crystal, symmetry, theory, average volume per atom [Å³/atom]
Ba12Mo2O36Zr9, "R-3m, rhombohedral", r2SCAN, 14.7
La3Te6Y, "R3, rhombohedral", r²SCAN+rVV10, 39.5
Li3LaN2, I-42d, r2SCAN, 13.4
As4CdSi2Zn, "I-42m, tetragonal", HSEsol, 22.2
B2C2Ca, "I4/mcm, tetragonal", r2SCAN, 10.5
AlCo7O12, "R-3, rhombohedral", r2SCAN, 8.4
CuMg24Cd6GaS32, P-43m, r²SCANh, 22.8
CNV6, "P-1, triclinic", PBEsol, 11.3